First-principles data

Calculations on the neutral V_Sn defect (6-fold site) in spinel tin nitride (28 atoms per supercell) with mBJ (remark: doubtful: the moment doesn't fit the electron count, so bands are partly filled on this k-mesh) yield a net μ_spin per cell of 4.114 μB and a maximum local spin moment of 0.587 μB.

With r²SCAN, we obtain for the Mg_Li defect (site 1 of 2) in NbTaLi2O6 [R3, #146] (1/8 substitution) (remark: doubtful) a net μ_spin per cell of 0.001 μB and a maximum local spin moment of 0.000 μB.